A Fe dopant on a Pd site (Fe(Pd)) (site 2 of 2) in TiAl3-type VPd3 (substituted fraction x = 1/24) was studied in OFR2 (remark: doubtful: the cells may be in different spin or electronic states, so their differences needn't come from the stated change), where its N(E) within ~0.4 eV of E_F equals 0.870 states/eV per atom, its electron spin polarization in an energy window around E_F equals -12.48 %, its net magnetic moment of the simulation cell (spin only) equals 1.989 μ_B and its maximum site-projected spin moment equals 2.953 μ_B. Within DFT (PBEsol), SrInAlTe4 (space group P4/nbm) is found to have a conduction-band effective mass of 0.20 m₀. Hf4Se7Te (space group P3m1) was studied in r2SCAN+D3(BJ), where its a-axis length equals 3.767 Å and its c lattice constant equals 25.14 Å. Cd11RuTe12 (space group C2) was studied in HSE06 hybrid DFT, where its calculated maximum bandgap in the neighbourhood of the Fermi energy equals 0.460 eV, its calculated electronic gap between occupied and empty levels equals 0.460 eV and its maximum site-projected spin moment equals 1.500 μ_B. CdSn2S3 (space group I4/mmm) was studied in rev-vdW-DF2, where its mean atomic volume equals 23 Å³ per atom. Within r2SCAN meta-GGA, a (10-10)-oriented surface of MnFeAs (space group P-62m) (10.7 Å thick film) is found to have a calculated E_g of 0.0 eV. The neutral Se vacancy (V(Se)) (site 4 of 4) in Mg2Pb5Se7 (space group P-1) (vs. pure elements, 28 atoms/cell) was studied in optB88-vdW (remark: doubtful: it includes the strain energy of another functional's geometry), where its E_form equals 2.6 eV. Within SevenNet-l3i5 (machine-learned potential), a (10-10)-oriented surface of Ge5Si (space group P-62m) (film thickness: 11.9 Å, termination: H) is found to have a surface energy referenced to the bulk and molecular H2 of 0.436 J/m². A thin (101)-oriented layer of VMo4Si3 (thickness ≈ 11 Å, indices referred to the ordered cell, W substituted for the outermost Mo) was studied in HISS, where its calculated E_g equals 0.0 eV. Within HSE06 hybrid DFT, a (100)-oriented surface of PtSnTe (space group Pca21) (6.5 Å thick film) is found to have an ionization potential (IP) of 4.5 eV. Within r2SCAN meta-GGA, Ti3Au2In (space group P4/mmm) is found to have an a-axis length of 2.954 Å and a c lattice constant of 12.20 Å. The neutral Cd vacancy (V(Cd)) (site 2 of 3) in Cd3Zn4O7 (space group R3m) (supercell of 42 atoms) was studied in AM05 (remark: doubtful: the moment doesn't fit the electron count, so bands are partly filled on this k-mesh), where its net magnetic moment of the simulation cell (spin only) equals 1.834 μ_B and its maximum site-projected spin moment equals 0.454 μ_B.